Calculated properties

Task: estimate the DFT (r2SCAN) result for an O atom (bonded to 4 In; 3.37 Å from the defect) at an O vacancy (charge 0; the missing O was bonded to 3 In and 1 Zn; nearest metals Zn at 1.9 Å, In at 2.0 Å, In at 2.1 Å, In at 2.3 Å and In at 3.7 Å) in a-In–Ga–Zn–O with cation ratio In:Ga:Zn = 4:1:1 (remark: such values missed their lab check; a learned potential made the glass; it may ionize in a larger cell).
Answer: ¹⁷O quadrupolar coupling constant C_Q -3.00 MHz and η (EFG) 0.39

Q: What does PBE0-D3(BJ) give for gaseous EtCpH (EtCpH: 1-ethylcyclopentadiene)?
A: The shortest C–H bond is 1.080 Å, the maximum C-H bond length is 1.10 Å, the minimum C–C bond length is 1.340 Å and the length of the longest C-C bond is 1.52 Å.

Task: estimate the LAK on r2SCAN geometries result for an O atom (bonded to 3 In and 1 Zn; 2.73 Å from the defect) at interstitial H (charge -1; as H on metal; nearest metals In at 1.7 Å, Zn at 2.3 Å, Ga at 3.0 Å, In at 3.4 Å and In at 3.4 Å) in a-In–Ga–Zn–O with cation ratio In:Ga:Zn = 2:1:1 (remark: such values missed their lab check; a learned potential made the glass; usually not the lowest form at this charge).
Answer: ¹⁷O quadrupolar coupling constant C_Q 3.10 MHz

Task: estimate the r2SCAN+rVV10 result for the band of the antisymmetric C-H stretch of CH3 bonded to Si (11 modes per cell) on amorphous SiO2 with 4.1 Si-CH3 per nm² (1.5 nm² per periodic cell) (remark: one small patch, and a learned potential made the glass).
Answer: average interatomic distance in the bonds that stretch 1.092 Å and Cartesian interatomic force constant along the bond 30.6 eV/Å²

Q: What does HSE06 (relaxed in HSE06) give for Cl at an interstitial site in amorphous Ga-Zn oxide (Ga:Zn = 1:1 at. ratio) (site with chloride when q = -1, Cl–Zn and Cl–Ga bond lengths 2.32 and 2.63 Å respectively, n-type limit with EF at the CBM, vs. 1/2 Cl2) (remark: a learned potential made the glass; not checked against measurements; one site in one model)?
A: The defect formation energy, q = -1 is -1.36 eV.

Q: What does PBE0-D3(BJ) give for the gas-phase reaction Li(allyl) → Li + allyl (remark: not checked against measurements)?
A: The bond strength as the dissociation enthalpy at T = 298 K is 199.9 kJ mol⁻¹ and the reaction entropy at 298 K and 1 bar is 120 J/(mol K).

Q: What does LAK on r2SCAN geometries give for a Zn atom (bonded to 4 O at 1.97 to 2.08 Å) in a-In–Ga–Zn–O with cation ratio In:Ga:Zn = 1:1:2 (no defects, quench #4) (remark: such values missed their lab check; a learned potential made the glass)?
A: The ⁶⁷Zn quadrupole coupling constant (C_Q) is -18.7 MHz.

Task: estimate the RPBE//rev-vdW-DF2 result for the dissociation step *CCCCC → *CCCC + *C on the (110) facet of Mo.
Answer: activation energy from the adsorbed reactant 0.85 eV

Task: estimate the DFT (r2SCAN) result for the Σ29 (520)[001] symmetric tilt grain boundary in rock-salt TiN.
Answer: nearest-neighbour N–N spacing (minimum) 2.73 Å, closest N-Ti approach 1.95 Å and nearest-neighbour Ti–Ti spacing (minimum) 2.81 Å

Task: estimate the rev-vdW-DF2 result for the band of the twist of CH2 bonded to C and N (3 modes per cell) at the reacting site after the step N-H* + Hf(NEtMe)4 → N-Hf(NEtMe)3* + HNEtMe on AlN(10-10) surface with each top-layer Al capped by one NH2 and each top-layer N by one H (0.9 nm² per periodic cell) (remark: the product may have lower forms).
Answer: intensity-weighted centroid of the harmonic frequencies 1283 1/cm

Task: estimate the r2SCAN+rVV10 result for a single Sn adatom on hydroxylated α-Al2O3(0001), with 15.3 bridging OH per nm² (unreacted on the surface) (remark: this method missed its lab check).
Answer: Eb = E_slab + E_atom − E_slab+atom 1.37 eV

Q: What does HISS give for oxygen vacancy near the a-HfO2/a-Al2O3 interface (0.1 Å into the amorphous Al2O3 from interface 1, total charge +1, reaction: H in the O vacancy → the vacancy + H on a nearby anion) (remark: one path at one site in one model; not checked against measurements)?
A: The forward activation energy is 2.57 eV, the ETS − EFS is 0.28 eV and the energy of the final state relative to the initial state is 2.29 eV.

Task: estimate the DFT (r2SCAN) result for gallium mononitride (GaN) (P6_3mc) (wurtzite phase, tensile loading in the [2-1-10] direction under 4 GPa constant confining pressure, remaining stresses relaxed, stress and strain measured from the hydrostatically compressed state) (remark: not checked against measurements).
Answer: ideal strength in tension (first peak of the true stress vs. strain curve) 39.5 GPa and nominal tensile strain at the stress maximum 23.8 %

Task: estimate the PBE0-D3(BJ) result for the gas-phase reaction B(NEt2)3 + HF → BF(NEt2)2 + HNEt2 (remark: not checked against measurements).
Answer: reaction enthalpy at 298 K -68.2 kJ mol⁻¹ and reaction entropy at 298 K and 1 bar 59 J/(mol K)

Task: estimate the TASK on r2SCAN geometries result for bulk SnO2 (P42/mnm) in which Ta substitutes for 4.17 mol% of the Sn (dopant density 1.1×10²¹ cm⁻³) (periodic neutral impurities, r2SCAN lattice of the undoped host, spin-orbit coupling neglected) (remark: not checked against measurements).
Answer: EF − EC (undoped host with the same number of electrons in jellium) 1.215 eV

Q: What does r2SCAN+rVV10 give for a near-interface hydrogen interstitial in a-HfO2/ML-MoS2 (0.2 Å into the amorphous HfO2 from interface 1, bonded to 1 O at charge +1, bonded to 1 Hf at charge -1, Fermi level at the VBM of monolayer MoS2, against H2 molecules) (remark: one site in one model; not checked against measurements)?
A: The formation energy (q = +1) is -2.14 eV and the formation energy (q = -1) is 2.45 eV.

Task: estimate the r2SCAN+rVV10 result for the reaction Hf(NMe2)4 → C8H23HfN4* + H* (by C-H scission; Hf(NMe2)4 = tetrakis(dimethylamido)hafnium) at a full inhibitor layer of chlorotrimethylsilane (bound by SiMe3Cl → SiC3H9* + Cl*; 2.0 per nm²), less one molecule per cell, on clean W(110) (in-plane cell area 1.48 nm²) (remark: an unconfirmed saddle; the inhibitors move aside, over an unknown barrier).
Answer: QTAIM charge of the reacting W atom at the transition state 0.22 e, QTAIM charge of the reacting C atom at the transition state 0.19 e and QTAIM charge of the reacting H atom at the transition state -0.19 e

Task: estimate the BEEF-vdW on rescaled rev-vdW-DF2 geometries result for the CoAl(110) slab with one Ga atom substituted at the Al site 4.1 Å below its Al/Co-terminated surface (remark: the same calculation in rev-vdW-DF2 missed its lab check on pure metals).
Answer: substitution energy E_sub with GaH3 gas minus 3/2 H2 as the Ga reservoir and solid Al as the Al reservoir -0.66 eV

Task: estimate the B2GP-PLYP-D3(BJ)//ωB97X-D3(BJ) result for the IrClBr + Cl⁻ channel of DEA to gaseous IrCl2Br (remark: not checked against measurements).
Answer: thermochemical onset at 0 K -0.92 eV

Task: estimate the LAK on r2SCAN geometries result for an In atom (bonded to 5 O at 2.00 to 2.38 Å) in InGaZnO4 in the amorphous phase (no defects, quench #3) (remark: such values missed their lab check, which had only other elements; a learned potential made the glass).
Answer: QCC C_Q for In-115 221 MHz

Task: estimate the DFT (PBEsol) result for w-Al0.67Sc0.33N:In with In at 8.33% of cation sites (zero external stress, single Al28Sc16In4N48 SQS cell, concerted ferroelectric switching via layered hexagonal geometry) (remark: not checked against measurements).
Answer: ΔEsw (switching barrier) 75.1 meV per formula unit, energy of the switched state referenced to the as-built state, dopants staying on the same sites 3.7 meV per formula unit and Ps = ΔP/2 along the c axis 109.5 μC cm⁻²

Q: What does HSE06-D3//r2SCAN+rVV10 give for AlMe2Cl adsorbed on amorphous Si3N4 with 4.3 F and 4.3 NH per nm² (coverage 0.86 per nm², intact) (remark: not checked against measurements; one small patch, and a learned potential made the glass; the surface is metastable, as it has a lower form)?
A: The adsorption energy relative to half a free dimethylaluminium chloride molecule, [AlMe2Cl]2 is -0.73 eV.

Q: What does r2SCAN ΔSCF on r2SCAN+rVV10 geometries give for an O atom (in OH; bonded to H, and to 2 Hf of the surface) of reacted H2O (split into OH (on Hf) and H (on O)) on clean (001)-oriented monoclinic HfO2 surface (areal coverage of 0.95 per square nanometer) (remark: not checked against measurements; the surface is metastable, as it has a lower form; other products may be lower)?
A: The ΔEB(O 1s) relative to O bound to 2 H in H2O(g) is -2.57 eV, the initial-state component of the O 1s binding energy shift with respect to O coordinated by 2 H atoms in gaseous H2O is 0.60 eV and the core-hole screening part of the O 1s CLS relative to O coordinated to 2 H in an isolated H2O molecule is -3.17 eV.

Task: estimate the PBE0-D3(BJ)//ωB97X-D3(BJ) result for the gas-phase dissociative ionization e⁻ + AsH2(NMe2) → AsH(NMe2) + H⁺ + 2 e⁻ (remark: not checked against measurements).
Answer: thermochemical onset at 0 K 16.37 eV